Calculated properties

formula, symmetry, case, functional, remark, result
cubic diamond (carbon), -, Pt interstitial (Pt_i), r²SCAN with HSE06 band edges, a lower state may be missing; not converged with the cell's size; such peaks were too low in GaN, emission peak if radiative (electron capture at charge +1) 3.12 eV
polar orthorhombic (Pca21) HfO2 with Bi on 6.25% of the cation sites and compensating vacancies on 1.56% of the O sites, -, "stress-free, one quasi-random Hf30Bi2O63 cell, uniform polarization reversal with oxygen crossing the cation planes, through Pbcm", r²SCAN+rVV10, -, volume per cation site (at the transition state) 32.90 Å³; computed band gap (at the transition state) 3.10 eV
the reaction SiHCl* → SiH* + Cl* on Co/Si-terminated CoSi(100), -, -, RPBE//rev-vdW-DF2, not checked against measurements, reaction energy (each species adsorbed separately) 0.12 eV
H-passivated Si(001)-2×1, -, "reaction GeCl2(g) + H* → GeHCl2* (insertion in a surface bond) at a surface Si atom, calculated in a cell of 2.36 square nanometers", transition-state theory on HSE06-D3(BJ)//r²SCAN+rVV10 with a CCSD(T) cluster correction, not checked against measurements, "log10 of the rate constant of crossing the barrier in s⁻¹ (from the adsorbed state, 800 °C) 6.9; log10 of the rate constant of crossing the barrier in s⁻¹ (from the adsorbed state, 1000 °C) 7.7"
the gas-phase dissociative ionization e⁻ + AsHMe → AsH + CH3⁺ + 2 e⁻, -, -, r²SCAN-D4//ωB97X-D3(BJ), not checked against measurements, thermochemical threshold energy at 0 K 12.52 eV
amorphous In-Ga-Zn-O (In:Ga:Zn = 4:2:3), -, "Ga atom (bonded to 4 O; 3.86 Å from the defect) at interstitial H (charge -1; as H on metal; nearest metals Ga at 1.6 Å, Zn at 2.0 Å, In at 2.7 Å, Zn at 3.0 Å and Zn at 3.3 Å)", DFT (r2SCAN), "not checked against measurements; a learned potential made the glass; usually not the lowest form at this charge; without the cell's charged background, about 0.2 eV higher per unit of positive charge; with the core hole its sign may differ", initial-state Ga 1s binding-energy shift (relative to its element's mean in the defect-free film) -0.65 eV; initial-state Ga 1s binding-energy shift (relative to the same atom without the defect) -0.03 eV
aqueous-phase displacement of H2O from the [AlCl(H2O)5]²⁺ ion by Cl⁻ to form [AlCl2(H2O)4]⁺, -, -, r²SCAN-D4/SMD//B3LYP-D4 with 12 explicit outer waters, the same calculation in ωB97M-V/SMD missed its lab check; the method's mean absolute error on like measurements is 1.9 log units; a structure keeps a stray imaginary mode, log10 of the binding constant at 25 °C -6.5
Ru(0001) slab with H adatoms in threefold fcc sites at full monolayer coverage, -, "O atom (bonded to Ru; one of 2 alike) of intact adsorbed RuO4, at a coverage of 0.99/nm²", PBEsol ΔSCF on r²SCAN+rVV10 geometries, "its lab check passed, but had no case like this; at best metastable, as a reacted form is lower; a charge-transfer final state, so the main line may lie higher", "core-level O 1s binding energy (from the Fermi level, calibrated to one measured line) 529.49 eV"
reaction AlCl3* + CuI* → AlCl3I* + Cu* on the Al-terminated θ-CuAl2(001) surface, -, -, harmonic transition-state theory on RPBE//rev-vdW-DF2, -, "log10 of the forward rate constant in s⁻¹ (200 °C, per site at unit coverages) 1.7; log10 of the forward rate constant in s⁻¹ (300 °C, per site at unit coverages) 3.5; log10 of the forward rate constant in s⁻¹ (400 °C, per site at unit coverages) 4.8"
an adlayer of CN on Si-terminated NiSi2(111), -, 1.15 nm² cell, RPBE//rev-vdW-DF2, not checked against measurements, "mean formation energy per adsorbate (0.9 per nm², against CH4(g), NH3(g) and H2(g)) 2.82 eV; mean formation energy per adsorbate (3.5 per nm², against CH4(g), NH3(g) and H2(g)) 2.98 eV; mean formation energy per adsorbate (5.2 per nm², against CH4(g), NH3(g) and H2(g)) 3.07 eV; mean formation energy per adsorbate (7.8 per nm², against CH4(g), NH3(g) and H2(g)) 3.16 eV"
"wurtzite GaN alloyed with Li and Zr at 2.08% and 4.17% of the cation sites, respectively", -, "fully relaxed Ga45Zr2LiN48 supercell, one special quasi-random structure", r²SCAN+rVV10, not checked against measurements, static permittivity perpendicular to c (at fixed strain) 9.93; static permittivity along c (at fixed strain) 11.26
a-Ta2O5 (4.7 OH/nm²), -, "reaction O-H* + Ru(EtCp)2 → O-Ru(EtCp)* + EtCpH (Ru(EtCp)2 = bis(ethylcyclopentadienyl)ruthenium) at a full inhibitor layer of (dimethylamino)trimethylsilane (bound by SiMe3(NMe2) + H* → SiC3H9* + C2H7N; 3.9 per nm²), less one molecule per cell,, cell footprint 1.27 nm²", r²SCAN+rVV10, one patch of a glass that a learned potential made; the slab has a lower form, reacting H-C distance at the transition state 1.10 Å; reacting Ru-O distance at the transition state 2.84 Å; reacting O-H distance at the transition state 2.22 Å; reacting Ru-C distance at the transition state (shortest of 5) 2.16 Å; reacting Ru-C distance at the transition state (longest of 5) 2.53 Å
B3 aluminium arsenide, -, "H substitutional on As (HAs), charge state 0, optimized geometry with off-center H, similar to an interstitial-vacancy complex", DFT (r2SCAN), -, on-site force constant of H (softest direction) 1.7 eV/Å²; on-site force constant of H (intermediate direction) 1.9 eV/Å²; on-site force constant of H (stiffest direction) 4.8 eV/Å²
gas-phase dissociative electron attachment e⁻ + InMeI → InMe + I⁻, -, -, B2GP-PLYP-D3(BJ)//ωB97X-D3(BJ), not checked against measurements, thermochemical threshold energy at 0 K -1.22 eV
dissociation of adsorbed CO into C and O adatoms on the Si-terminated Mo5Si3(110) surface, -, -, rev-vdW-DF2, not checked against measurements, reaction energy (each species adsorbed separately) -0.18 eV
"Rb–Re pair (neutral atoms, isolated)", -, lowest of the calculated electronic states, scalar-relativistic r²SCAN, -, highest occupied orbital energy (2.4 Å apart) -2.93 eV; highest occupied orbital energy (2.6 Å apart) -2.58 eV; highest occupied orbital energy (2.8 Å apart) -2.29 eV; highest occupied orbital energy (3 Å apart) -2.06 eV
4H-carborundum, -, "Ti–vacancy defect pair (TiSi–VC), 4H polytype, charge +1, spin 1/2, on the hexagonal site of C and the quasi-cubic site of Si, about Cs symmetry, nucleus: Si with 3 C at 1.85 to 1.88 Å, 3.0 Å from the atom with the most spin, mean of 2 alike", DD-PBE0 on HSE06 geometries, -, net spin on the atom (in its Voronoi cell) 0.062 electrons
gas-phase DEA reaction GeOI + e⁻ → GeI + O⁻, -, -, B2GP-PLYP-D3(BJ)//ωB97X-D3(BJ), not checked against measurements, thermochemical threshold energy at 0 K 2.69 eV
gaseous SbH2F, -, name: fluorodihydridoantimony, ωB97M-V without VV10//ωB97X-D3(BJ), not checked against measurements, mean static electronic polarizability 6.30 Å³
Cd-doped wurtzite ZnO with Cd on 25% of cation sites, -, "(0001) film, equibiaxial strain -2%, one SQS realization, cell contents Zn36Cd12O48", DFT (r2SCAN), not checked against measurements, electromechanical coupling kt² 5.9 %
gas-phase dissociation GeMeI2⁻ → GeMeI⁻ + I, -, -, ωB97M-V//ωB97X-D3(BJ), not checked against measurements, dissociation energy at 0 K 3.21 eV
interstitial N in the Cu(111) subsurface, -, "N coverage of 2.0 atoms/nm², most favorable site 2.15 to 4.3 Å beneath the surface", rev-vdW-DF2, -, largest displacement of a host atom 0.17 Å; strain energy of the host lattice 0.46 eV
amorphous InGaZnO4 of low density (5.24 g/cm³), -, "Zn atom (bonded to 4 O at 1.92 to 2.01 Å), defect-free, quenched sample 8", DFT (r2SCAN), such values missed their lab check; a learned potential made the glass, quadrupole coupling C_Q of ⁶⁷Zn 18.0 MHz; field-gradient asymmetry η 0.32
gas-phase ion-pair formation e⁻ + Ni(CO)2(CNMe) → Ni(CO)(CNMe)⁻ + CO⁺ + e⁻, -, CNMe: methyl isocyanide, r²SCAN-D4//ωB97X-D3(BJ), not checked against measurements; the double hybrid and the other functionals disagree, thermochemical threshold energy at 0 K 14.95 eV
gas-phase reaction Si(CH3)3(N(CH3)2) + cyclo[OSiH2OSiH2OSiH2] → Si(CH3)3(OSiH2OSiH2OSiH2N(CH3)2), -, second reactant: a molecular model of a siloxane ring of three Si; surface modeled: silica, ωB97X-D3(BJ), -, "Si-N distance (broken bond, in the product) 4.55 Å; Si-N Mayer bond order (broken bond, in the product) 0.00; Si-O distance (new bond in the product) 1.66 Å; Si-O Mayer bond order (new bond in the product) 1.03; Si-N distance (new bond in the product) 1.71 Å; Si-N Mayer bond order (new bond in the product) 1.12"
"Cr–Zr pair (neutral atoms, isolated)", -, "lowest state identified, negative values mean the zirconium end is negative", scalar-relativistic r²SCAN, -, dipole moment (1.2 Å apart) 0.23 D; dipole moment (1.3 Å apart) 0.26 D; dipole moment (1.4 Å apart) 0.38 D; dipole moment (1.5 Å apart) 1.25 D; dipole moment (1.6 Å apart) 1.34 D; dipole moment (1.8 Å apart) 0.30 D
amorphous SiOCN with 11% H, -, -, DD-PBE0 on r²SCAN+rVV10 cells, the glass is a bond-switching model, computed gap with tail states 7.36 eV
Mo((CH3)3CNH)(NH2)* → Mo(NH2)* + (CH3)3CNH* on the Mo/N-terminated β-Mo2N(001) surface, -, -, harmonic transition-state theory on r²SCAN+rVV10//rev-vdW-DF2, the same calculation in rev-vdW-DF2 missed its lab check on barriers; the program warned about an electronic state, log10 of the forward rate constant in s⁻¹ (200 °C) 2.1; log10 of the forward rate constant in s⁻¹ (300 °C) 4.0; log10 of the forward rate constant in s⁻¹ (400 °C) 5.3
Σ13 [-111] STGB with a (431) boundary plane in FCC Ir, -, -, DFT (r2SCAN), not checked against measurements, work of separation 4.41 J/m²
Ta2AlC, P63/mmc, H trapped at a vacancy of Al, r²SCAN+rVV10 on rescaled r²SCAN geometries, not checked against measurements, log10 of the vacancies per host atom needed to trap half of the H (100 °C) -16.4; log10 of the vacancies per host atom needed to trap half of the H (400 °C) -9.2; log10 of the vacancies per host atom needed to trap half of the H (800 °C) -5.8
tetragonal (P42/nmc) ZrO2 with Ge on 6.25% of the cation sites, -, "clamped to the polar phase's (001) plane at -1% biaxial strain, in its own lowest orientation, one quasi-random Zr30Ge2O64 cell", DFT (LDA), the same calculation in r2SCAN+rVV10 missed its lab check, energy relative to the polar Pca21 film -28.0 meV per formula unit
TaN (tantalum(III) nitride), #187, "F interstitial (F_i), most stable position, F coordination: 3 Ta + 6 N, F precursor: HF, by-product: H2", RPBE on rescaled r²SCAN geometries, not checked against measurements, solution energy (without zero-point energy) 4.23 eV; solution energy (with zero-point energy from r2SCAN) 4.24 eV